r2SCAN+rVV10 gives LaNiON in Pmmm a density of states N(E) averaged over approximately EF ± 0.4 eV of 0.485 states/eV per atom and a ΔE_mix vs. P4/mmm LaNiO2 and P4/mmm LaNiN2 of -26.03 meV per atom.